Computed values

monoclinic Pb2CuNpO8 (space group C2/m)
functional: r²SCAN
me*[010]: 0.51 mₑ
me* at 7° from c: 0.75 mₑ
electron mass in a direction 7° away from the perpendicular to the b–c plane: 6.3 mₑ